We ran DFT-r2SCAN on Hf4SnC2Se in P-6m2, no. 187 (remark: doubtful) and found that its c-axis electron-phonon resistivity at 300 K is 80.04 μΩ cm.